First-principles data

Formula  Symmetry  Case  Method  Remark  Result
CsRb2MgBr5  Immm, #71  biaxially strained by +1.5% in the (100) plane  DD-r2SCANH+SOC  -  theoretical band-gap energy 6.79 eV
ZnAl4As4S  R3m, #160  -  HLE17  -  theoretical band-gap energy 2.11 eV
InGaSTe2  Cc, #9  biaxially strained by -1.5% in the (001) plane  GGA-PBEsol  doubtful  orientationally averaged electronic relative permittivity εr,∞ 9.284; directionally averaged long-wavelength refractive index 3.047
Fe3PdO  Pm-3m  on the lattice of Fe3PdN  rVV10  -  mean density of states in a window of roughly ±0.2 eV centred on EF 0.886 states/eV per atom; spin polarization ratio near the Fermi energy -81.81 %; maximum site-projected spin moment 2.559 μ_B